Simulation summary

| compound | system | theory | remark | result |
|---|---|---|---|---|
| SiO2 on Si(110) | O atom (bonded to 2 Si at 1.61 to 1.65 Å with an angle of 153°; 3.2 Å from the defect's centre; 0.4 Å into the amorphous SiO2 from the interface) at interstitial O (charge 0; 0.3 Å into the Si from the interface) in a stack | r²SCAN ΔSCF on HSE06 geometries | atoms' shifts narrowly missed their lab check; one small model of the interface | O 1s BE shift (reference: mean peak position inside the amorphous SiO2, defect absent) -0.88 eV |
| dried amorphous SiO2 substrate with exposed, strained silicon sites and 1.4 × 10¹⁴ free OH groups per cm² | O atom (in CH3O; bonded to C, and to Si of the surface) of reacted SiPh(OMe)3 (split into C8H11O2Si (on O) and CH3O (on Si)), coverage 0.69 × 10¹⁴ cm⁻² | HSE06 ΔSCF on r²SCAN+rVV10 geometries | not checked against measurements; one small patch, and a learned potential made the glass; the surface is metastable, as it has a lower form; other products may be lower | core-level O 1s binding-energy shift (relative to O bonded to C and Si in gaseous SiPh(OMe)3) -0.36 eV |